DFT results

Formula; Symmetry; Case; Functional; Remark; ⁶¹Ni isotropic hyperfine coupling constant a_iso [MHz]
hexagonal lanthanum(III) oxide; -; Ni on the La site, charge +1, spin 2, about Cs symmetry, nucleus: Ni with 4 O at 1.86 to 1.93 Å, part of the defect and with the most spin; PBEsol on HSE06 geometries; "transition-metal guests' couplings missed their lab check; a lower, rearranged state exists; much of the isotropic part may be the PAW potential's error; the orbital term is left out, and may be large"; 28.3
α-aluminium oxide; -; Ni on the Al site, charge -2, spin 1/2, about C1 symmetry, nucleus: Ni with 4 O at 1.97 to 2.24 Å, part of the defect and with the most spin; HSE06; "transition-metal guests' couplings missed their lab check; much of the isotropic part may be the PAW potential's error; the orbital term is left out, and may be large"; 73.9
cubic yttrium(III) oxide; -; Ni on the Y site, charge -1, spin 1, on the Y site with 6 O at a mean 2.28 Å, about S6 symmetry, nucleus: Ni with 6 O at 2.24 Å, part of the defect and with the most spin; PBEsol on HSE06 geometries; "transition-metal guests' couplings missed their lab check; much of the isotropic part may be the PAW potential's error; the orbital term is left out, and may be large"; 60.0
monoclinic ZrO2; P21/c; Ni on Zr's site, charge -2, spin 1, about C1 symmetry, nucleus: Ni with 5 O at 1.98 to 2.27 Å, part of the defect and with the most spin; DD-PBE0 on HSE06 geometries; "transition-metal guests' couplings missed their lab check; much of the isotropic part may be the PAW potential's error; the orbital term is left out, and may be large"; 70.5